Simulation summary

CdMn3O4 (No. 221) was studied in r²SCAN+U, where its magnetization M equals 0.00 Bohr magnetons per atom.